Calculated properties

O-covered Ru(0001) at a coverage of 4.0 O atoms/nm², starting from the clean surface, periodic surface cell, 0.76 nm² in area by RPBE//r2SCAN+rVV10 (remark: r2SCAN+rVV10 missed its lab check on level shifts) -> work function 4.99 eV, change in work function from the unmodified surface 0.19 eV
Ru_4 on a bare (110)-oriented rutile TiO₂ substrate, most stable cluster geometry obtained, surface reaction not included by r2SCAN+rVV10 (remark: this method missed its lab check; depends on the slab's thickness) -> binding energy per atom against isolated adatoms (positive if bound) 1.55 eV, energy to detach one atom as an isolated adatom 2.17 eV, energy per atom relative to the bulk metal 2.62 eV, binding energy per atom against free atoms (positive if bound) 4.05 eV, energy to split into adsorbed clusters of 2 and 2 atoms 1.97 eV
non-crystalline SiO₂ with 4.1 surface OH groups per square nanometer, reaction [C4H9O3P]H* + MoF6 → [C4H9O3P]MoF5* + HF at a full inhibitor layer of butylphosphonic acid (bound by BuPO3H2 + OH* → PC4H10O3* + H2O; 3.4 per nm²), cell footprint 1.45 nm², gas pressure set to 10 Pa by transition-state theory on rev-vdW-DF2//r2SCAN+rVV10 (remark: not checked against measurements; from a constrained structure, not a true saddle; one patch of a glass that a learned potential made; the products lie above the transition state; the slab has a lower form; the top may be a constrained point on the way into the layer; with estimated vibrations) -> log10 of the net rate per site in s⁻¹, ignoring competing reactions (250 °C) -3.3, log10 of the net rate per site in s⁻¹, ignoring competing reactions (400 °C) -2.4, log10 of the net rate per site in s⁻¹, ignoring competing reactions (550 °C) -1.7
*MoO₂Cl₂ + *Si → *MoO₂Cl + *SiCl on Mo(321) by r2SCAN+rVV10//rev-vdW-DF2 (remark: the same calculation in rev-vdW-DF2 missed its lab check) -> activation barrier from the separately adsorbed reactants 1.17 eV
P42/nmc tetragonal HfO₂ containing 3.12% scandium and 3.12% tantalum on the metal sites, zero external stress, random alloy modelled by one Hf₃₀ScTaO₆₄ SQS by r2SCAN+rVV10 (remark: the cell is held, and may deform if free) -> effective polar phonon frequency 140 cm-1
scandium trialuminide (space group Pm-3m), randomly distributed substitutional Al on Sc sites, 12.0 defects per 100 lattice sites, i.e. 48% of the Sc sublattice by PBEsol -> density of states at the Fermi level 0.42 states/(eV atom)
single K atom on freestanding monolayer 1H-MoSe₂ with an O_Se substitutional defect in the upper face, adsorption geometry, approach from the underside by r2SCAN+rVV10 (remark: this method missed its lab check) -> height above the sheet's mid-plane -4.22 Å
non-resonant production of the Te⁺/Cl⁻ ion pair by electron impact on gaseous TeCl by B2GP-PLYP-D3(BJ)//ωB97X-D3(BJ) (remark: not checked against measurements) -> thermochemical threshold energy at 0 K 7.95 eV